Simulation summary

formula; symmetry; case; functional; remark; result
CGe2Si5; I-42m; +1.5% shear strain between [110] and [001]; LDA; -; "E(ε) − E(0) 1.146 meV atom⁻¹; tangential stress 1.431 GPa"
Rb₂HgSe₂; I4/mmm, tetragonal; fixed K₂HgSe₂ cell; GW (G0W0@PBE); -; theoretical E_g 3.26 eV
Rh₃Sn; I4/mmm, tetragonal; biaxially strained by -3% in the (100) plane; HISS; without LO-TO splitting; ω_max(Γ) 268 cm-1
Ba₃In₂O₅Se; P4/mmm, tetragonal; -; r²SCAN; -; harmonic mean of the directional hole effective masses 0.913 m_e
Ta₅W₃N₈; C2/m, monoclinic; -; SG4; -; "electronic DOS in a window of about ±0.4 eV centered on the Fermi energy 0.355 states/eV per atom; alloy formation enthalpy from the P63mc parent compounds WN and TaN -18.21 meV atom⁻¹"
K₂TlInO₄; P2/m, monoclinic; -; r²SCAN; -; volume per atom 15.1 Å3/atom
Cd₄S₂SeTe; P-4m2, tetragonal; -; GGA-PBEsol; -; "min. optical phonon freq. at Γ (imag. as negative) 31.93 cm-1; lattice thermal conductivity at 300 K, averaged over x, y and z 4.554 W m-1 K-1; lattice thermal conductivity κ_⊥ (normal to c) at 300 K 5.034 W m-1 K-1; lattice thermal conductivity parallel to c (300 K) 3.593 W m-1 K-1; average κ_L at 300 K (isotopically pure) 4.624 W m-1 K-1"
Ti₂WAl₃; Cmmm, orthorhombic; -; GGA-PBEsol; -; "electronic DOS in a window of about ±0.2 eV centered on the Fermi energy 0.664 states/eV per atom; Hill-averaged shear modulus G_H 70.66 GPa; VRH-averaged elastic modulus E 182.0 GPa; Drude plasma energy ħω_p averaged over directions 4.411 eV; ⟨ρλ⟩ (orientational average) 11.09 10⁻¹⁶ Ω m²; polycrystalline Poisson's ratio ν (Hill average) 0.288"